Computed values

Formula	Space group	System	Theory	Remark	Result
amorphous multicomponent oxide with In, Ga and Zn cations in a mole ratio of 2:2:1	-	O atom (bonded to 3 In and 1 Ga; 3.07 Å from the defect) at interstitial H (charge -1; as H on metal; nearest metals In at 1.8 Å, Ga at 1.9 Å, Zn at 3.3 Å, In at 3.4 Å and In at 3.4 Å)	LAK on r²SCAN geometries	such values missed their lab check; a learned potential made the glass; usually not the lowest form at this charge; includes a lasting rearrangement of the glass	quadrupole coupling C_Q of ¹⁷O -2.23 MHz
LaNiGa2	Cmmm	r2SCAN structure, axes a < c < b	LAK	-	ballistic conductance per area (across the (001) plane) 0.672 ×10¹⁵ S/m²; ballistic conductance per area (across the (100) plane) 0.598 ×10¹⁵ S/m²; ballistic conductance per area (across the (010) plane) 0.224 ×10¹⁵ S/m²; ballistic conductance per area (across the (110) plane) 0.585 ×10¹⁵ S/m²; ballistic conductance per area (across the (101) plane) 0.657 ×10¹⁵ S/m²; ballistic conductance per area (across the (011) plane) 0.656 ×10¹⁵ S/m²
InGaZnO₄	P2/m, monoclinic	Ga_Zn–v_In center, Ga/Zn row ordering, q = -1, S = 1/2, In site with 6 O neighbors at 2.19 Å on average, near-Cs symmetry	r²SCAN on HSE06 geometries	-	net spin on all the Ga atoms 0.00 electrons; net spin on all the In atoms -0.01 electrons; net spin on all the O atoms 0.99 electrons; net spin on all the Zn atoms 0.03 electrons
La,Nb co-doped antipolar orthorhombic Pbca ZrO₂ with 3.12% La and 3.12% Nb on the cation sites	-	relaxed lattice parameters and positions (zero stress), one Zr₃₀LaNbO₆₄ SQS, no configurational averaging	r²SCAN+rVV10	-	volume per cation site 33.91 Å³
AlBr(ads) → Al(ads) + Br(ads) on Al₃Ta(110) (Al termination)	-	-	harmonic transition-state theory on rev-vdW-DF2	this method missed its lab check on barriers; the saddle is mainly another motion than the bond's breaking	log10 of the backward rate constant in s⁻¹ (300 °C, per site at unit coverages) 8.5; log10 of the reaction probability per collision from the gas (300 °C) 0.0
As + Rb system (two neutral atoms in free space)	-	lowest state found, a positive value means Rb is the positive end of the dipole	scalar-relativistic r²SCAN	-	dipole moment (1.3 Å apart) 4.78 D; dipole moment (1.4 Å apart) 5.08 D; dipole moment (1.5 Å apart) 5.37 D; dipole moment (1.6 Å apart) 5.65 D; dipole moment (1.8 Å apart) 6.15 D; dipole moment (2 Å apart) 6.64 D
substitutional defect Sb_Ga in an unsupported GaTe sheet one monolayer thick	-	-	HSE06	a charge is only barely stable	most stable charge with Fermi level in mid gap 0.00 e; highest stable charge 2 e; lowest stable charge -1 e
O vacancy holding one H in amorphous In-Ga oxide (In:Ga = 1:2)	-	E_F at the conduction band edge, referenced to half the total energies of O₂ and H₂	DD-PBE0	a learned potential made the glass; not checked against measurements	standard deviation over sites of the formation energy (charge +1) 0.37 eV
gaseous NiCl2(NHMe2)	-	-	r²SCAN-D4//PBE0-D3(BJ)	-	energy of the broken-symmetry singlet relative to the triplet 38.4 kJ/mol
acetylacetone (enol) adsorbed on bare β-Si3N4(0001)	-	non-dissociative adsorption, θ = 0.67 nm⁻²	ωB97M-V//r²SCAN+rVV10	not checked against measurements; the surface is metastable, as it has a lower form; at best metastable, as a reacted form is lower in r2SCAN+rVV10	adsorption energy (negative if bound) -4.12 eV
LuNi2Si2	I4/mmm	r2SCAN structure	r²SCAN + Boltzmann transport with a constant mean free path	not checked against measurements	transverse orbital magnetoresistance Δρ/ρ (averaged over three axes, with field times mean free path at 100 T nm) 0.83 %; transverse orbital magnetoresistance Δρ/ρ (averaged over three axes, with field times mean free path at 1000 T nm) 24 %; longitudinal orbital magnetoresistance Δρ/ρ (averaged over three axes, with field times mean free path at 100 T nm) 0.43 %; longitudinal orbital magnetoresistance Δρ/ρ (averaged over three axes, with field times mean free path at 1000 T nm) 11 %
gaseous InMe2(OtBu)⁺	-	doublet, cation of: (tert-butoxo)dimethylindium	ωB97X-D3(BJ)	-	In-C distance (center to ligand) 2.092 Å; In-O distance 2.279 Å; C-In-C angle 162 degrees; smallest C-In-O angle 98 degrees; largest C-In-O angle 100 degrees
gas-phase reaction [Rh(CO)4]2 → 2 Rh(CO)4	-	-	CCSD(T)//PBE0-D3(BJ)	not checked against measurements; the dimer is a loose pair	dissociation enthalpy at 298 K 182.0 kJ/mol
Σ25 (534)[11-2] symmetric tilt grain boundary in rock-salt TiN	-	-	r2SCAN	not checked against measurements	grain boundary energy 2.486 J/m²; excess volume per area 0.36 Å
O interstitial in amorphous In-Zn-O (In:Zn = 2:1)	-	at a site where it rests at charge 0 as a peroxide ion, with O bonded to Zn at 2.02 Å, In at 2.31 Å, and O bonded to In at 2.12 Å, Zn at 2.15 Å, Zn at 2.16 Å, Fermi level at the conduction band minimum, against ½O2	r2SCAN	a learned potential made the glass; not checked against measurements, and a related check on crystals missed; one site in one model	formation energy (charge 0) 0.67 eV; formation energy (charge -2) -0.06 eV
alpha-Al2O3	R-3c	interstitial Rh, charge -1, atom: Rh with 5 O at 2.00 to 2.56 Å and 4 Al at 2.17 to 2.59 Å, part of the defect	PBEsol ΔSCF on r²SCAN geometries	such values missed their lab check, which had only other elements	core-level Rh 3d binding-energy shift (relative to Rh on Al's site at charge 0) -4.60 eV